At the HSE06-D3(BJ)//r2SCAN+rVV10 level, HfCl4 adsorbed on a full inhibitor layer of bis(dimethylamino)dimethylsilane (bound by SiMe2(NMe2)2 + H* → SiC4H12N* + C2H7N; 0.7 per nm²) on SiOCH, modeled as methylated amorphous SiO2 with 2.8 Si-CH3 and 1.4 OH per nm² (lateral cell area: 1.45 nm²) (remark: not checked against measurements; one patch of a glass that a learned potential made; the slab may have a lower form) shows a molecular adsorption energy (negative if bound) of -0.68 eV.